Crystal, Space group, System, Theory, Calculated band gap [eV]
Ra2BiO4, Cmmm, -, r2SCAN meta-GGA, 0.00
Cu3I2Cl, Cmc21, -, HSE06+D3, 2.70
Rb2CsOCl, I4/mcm, -, an optimally tuned hybrid with spin-orbit coupling, 2.84
RbSnCl3, R3m, -, HSE06 hybrid DFT, 2.42
AuICl, C2/c, -, HSE06 hybrid DFT, 1.18
KPaCl6, F-43m, -, HSE06 hybrid DFT, 4.23
Cs2HgSn, P3121, -, HSE06 hybrid DFT, 0.76
C2N2S, Cmcm, -, HSE06 hybrid DFT, 5.07
Cr7Cs9O24, R3, -, r2SCAN+U, 2.45
Rb2O2, Immm, -, GW (G0W0@r2SCAN), 4.55
ZnS2O7, C2, -, HSE06 hybrid DFT, 6.81
HgSe3S3, P-1, -, HSE06 hybrid DFT, 1.67
Hg2Na10O7, Fmm2, -, r2SCAN meta-GGA, 2.25
PbSrS2, P4/mmm, -, r2SCAN+rVV10, 1.13
IrW2B6, C2/m, ISPIN = 1, r2SCAN meta-GGA, 0.00
OsCuF6, P-1, -, HSE06 hybrid DFT, 1.84